Task: estimate the r2SCAN result for a vacant magnesium site complexed with tin replacing magnesium (VMg–SnMg) in MgO (magnesium monoxide) (in the lowest form on its migration path) (remark: not checked against measurements).
Answer: algebraically smallest eigenvalue of Pij, the elastic dipole tensor, in the 0 charge state (positive if the crystal expands) 5.6 eV, intermediate eigenvalue of the elastic dipole tensor in charge state 0 (positive for lattice expansion) 6.2 eV and largest principal value of the elastic dipole tensor in charge state 0 (positive for lattice expansion) 7.8 eV

Q: What does scalar-relativistic MP2 give for the Na–Al pair (neutral atoms, isolated) (lowest electronic state found, head-on collision, by centre-of-mass energy) (remark: not checked against measurements)?
A: The distance of closest approach at 1000 eV is 0.3447 Å and the distance of closest approach at 3000 eV is 0.2109 Å.

Q: What does LAK + Boltzmann transport with a constant mean free path give for tetragonal BaAg2Sn2 (space group I4/mmm) (r2SCAN structure) (remark: not checked against measurements)?
A: The orbital magnetoresistance with the field perpendicular to the current (three-axis average, field × mean free path = 100 T nm) is 0.82 %, the orbital magnetoresistance with the field perpendicular to the current (three-axis average, field × mean free path = 1000 T nm) is 26 %, the longitudinal Lorentz-force magnetoresistance Δρ/ρ0 (three-axis mean, B × mean free path = 100 T nm) is 0.28 % and the longitudinal Lorentz-force magnetoresistance Δρ/ρ0 (three-axis mean, B × mean free path = 1000 T nm) is 9.4 %.

Task: estimate the HSE06 on r2SCAN geometries result for a Ga atom (bonded to 4 O; 3.63 Å from the defect) at an O vacancy (charge +2; the missing O was bonded to 2 In and 1 Ga; nearest metals Ga at 1.7 Å, In at 2.5 Å, In at 2.7 Å, Zn at 3.1 Å and In at 3.4 Å) in InGaZnO4 in a low-density amorphous state at 4.75 g/cm³ (remark: such values missed their lab check; a learned potential made the glass).
Answer: ⁷¹Ga quadrupole coupling C_Q (eQV_zz/h) -29.8 MHz

Q: What does ωB97M-V/SMD//B3LYP-D4 with no outer waters give for [Cd(H2O)7]²⁺ + C3H2O4²⁻ = [Cd(C3H2O4)(H2O)6] + H2O (aqueous) (ligand, in any protonation state: malonate) (remark: this method missed its lab check; the method's mean absolute error on like measurements is 8.1 log units)?
A: The common logarithm of the equilibrium binding constant at 25 °C is 8.6 and the ΔrG° at 25 °C is -48.9 kJ/mol.

Task: estimate the r2SCAN+rVV10//rev-vdW-DF2 result for scission of surface-bound CHCCHCHCCHC into surface-bound CCHCHCCHC and CH on Ru(10-11) (remark: the same calculation in rev-vdW-DF2 missed its lab check; no saddle, as the path falls straight to the products).
Answer: activation energy along the proposed path, from the adsorbed reactant 0.18 eV

Q: What does PBEsol give for randomly placed Ni vacancies in NiSi2 (space group Fm-3m) (5.8 per 100 lattice sites, or 17% of the Ni sites)?
A: The d_min(Ni–Ni) is 3.65 Å, the minimum Ni–Si nearest-neighbor distance is 2.30 Å and the d_min(Si–Si) is 2.37 Å.

Task: estimate the LC-ωPBE-D3(BJ)/SMD//B3LYP-D4 result for acid hydrolysis of the Ge–O bond in the GeO2 cluster model GeCl(OH)2-OGeH3 by aqueous H3O⁺ (3 further explicit waters, etchant at 1 mol/L, associative path) (remark: this method missed its lab check).
Answer: Gibbs free energy of the product complex relative to the separated reactants at 25 °C 34.5 kJ/mol